With PBEsol, we obtain for the (100) surface of Zr2TiN [Immm] (4.9 Å film) a surface energy per unit area of 2.3 J/m2.
Calculations on the (001) face of orthorhombic Ti₂TaGe₆ [No. 21] (13.5 Å film) with HISS (remark: doubtful: it includes the strain energy of another functional's geometry) yield a surface energy per unit area of 1.9 J/m2.
With rMS-RPBEl, we obtain for the (101) face of tetragonal Ti₃Rh₂Pd [No. 123] (11.2 Å film) (remark: doubtful: it includes the strain energy of another functional's geometry) a surface energy per unit area of 2.1 J/m2.
Calculations on the (0001) face of trigonal Mg₆Rh₂Pd [No. 164] (16.9 Å film) with WC (remark: doubtful: it includes the strain energy of another functional's geometry) yield a surface energy per unit area of 1.2 J/m2.
With r2SCAN, we obtain for the (11-20) surface of TiMo2 [P-3m1] (8.8 Å film) a surface energy per unit area of 2.6 J/m2.
Calculations on the (001) face of monoclinic Pb₂PdCl₆ [No. 14] (8.1 Å film) with rev-vdW-DF2 (remark: doubtful: it includes the strain energy of another functional's geometry) yield a surface energy per unit area of 0.3 J/m2.
With HSE06, we obtain for the (110) face of tetragonal Hf₂RuRh [No. 123] (9.1 Å film) (remark: doubtful: it includes the strain energy of another functional's geometry) a surface energy per unit area of 1.9 J/m2.
Calculations on the (112̄0) face of rhombohedral BaRhCu₂ [No. 160] (8.6 Å film) with LDA (remark: doubtful: it includes the strain energy of another functional's geometry) yield a surface energy per unit area of 1.2 J/m2.
With PBEsol, we obtain for the (100) surface of BaScSn [P4/nmm] (7.4 Å film) a surface energy per unit area of 0.8 J/m2.
Calculations on the (101̄0) face of trigonal YGa₃Al₂ [No. 164] (3.9 Å film) with r2SCAN yield a surface energy per unit area of 1.1 J/m2.
With r2SCAN, we obtain for the (112̄0) face of rhombohedral Bi₂Sb₂Te₃ [No. 166] (6.6 Å film) a surface energy per unit area of 0.4 J/m2.
Calculations on the (112̄0) face of hexagonal InGa₄Bi [No. 191] (4.7 Å film) with r2SCAN (remark: doubtful: it includes the strain energy of another functional's geometry) yield a surface energy per unit area of 0.4 J/m2.